Computed values

amorphous InGaZnO4 (cooled at 3 K/ps), H atom (neighbours In at 1.77 Å (which has 3 O), Ga at 1.94 Å (4 O); nearest O at 2.30 and 2.65 Å) at an O vacancy with one H 2.5 Å away (charge 0; as H on metal; the missing O was bonded to 3 In; the metals nearest to the vacant site are In at 2.1 Å, In at 2.1 Å, In at 2.2 Å, Zn at 2.9 Å and Ga at 3.5 Å) by r2SCAN (remark: not checked against measurements; a learned potential made the glass; it may ionize in a larger cell; this form is never the stable one in HSE06) → isotropic ¹H hyperfine coupling 111 MHz, principal ¹H hyperfine value (smallest in size) 109 MHz, principal ¹H hyperfine value (middle in size) 110 MHz, principal ¹H hyperfine value (largest in size) 114 MHz